Computed values

compound; symmetry; case; method; remark; phonon mean free path (below which 10% of the heat is carried) [nm]; phonon mean free path (below which 50% of the heat is carried) [nm]; phonon mean free path (below which 90% of the heat is carried) [nm]
zinc-blende GaAs; F-43m; 300 K, relaxation-time approximation; r2SCAN + Boltzmann transport (3- and 4-phonon and isotope scattering); -; 25; 180; 1800
zinc-blende GeSi; F-43m; ordered model, 300 K, relaxation-time approximation; r2SCAN + Boltzmann transport (3- and 4-phonon and isotope scattering); the real, disordered material conducts heat much less well; 75; 760; 4600
α-Ga2O3; R-3c; 300 K, relaxation-time approximation; HSE06 (partly with r2SCAN force constants) + Boltzmann transport (3- and 4-phonon and isotope scattering); -; 3.2; 60; 510
wurtzite gallium(III) nitride; P63mc; T = 300 K, BTE-RTA; HSE06 (partly with r2SCAN force constants) + Boltzmann transport (3- and 4-phonon and isotope scattering); -; 70; 390; 5900
hexagonal indium(III) nitride; -; T = 300 K, BTE-RTA; HSE06 (partly with r2SCAN force constants) + Boltzmann transport (3- and 4-phonon and isotope scattering); -; 60; 300; 3900
cubic gallium antimonide; -; T = 300 K, BTE-RTA; HSE06 (partly with r2SCAN force constants) + Boltzmann transport (3- and 4-phonon and isotope scattering); -; 39; 650; 3500
c-boron arsenide; -; T = 300 K, BTE-RTA; PBEsol (partly with r2SCAN force constants) + Boltzmann transport (3- and 4-phonon and isotope scattering); -; 430; 850; 1600
rutile stannic oxide; -; T = 300 K, BTE-RTA; r2SCAN + Boltzmann transport (3- and 4-phonon and isotope scattering); -; 13; 79; 1300
zinc-blende indium(III) arsenide; F-43m; T = 300 K, BTE-RTA; r2SCAN + Boltzmann transport (3- and 4-phonon and isotope scattering); the host's gap nearly or wholly closes in this functional; 26; 370; 2400